clean monoclinic HfO2(-111) surface, C atom (bonded to 2 C and 2 Co) of intact adsorbed dicobalt hexacarbonyl tert-butylacetylene, adsorbed at an areal density of 0.76/nm² / r²SCAN+rVV10 (remark: at best metastable, as a reacted form is lower) / smallest bonded C–C distance: 1.34 angstrom / upper end of the C–C bond-length range: 1.50 angstrom / shortest C-Co bond distance: 1.93 angstrom / distance from C to its farthest bonded Co neighbor: 2.03 angstrom / vertical position with respect to the top non-H surface atom prior to adsorption: 4.1 angstrom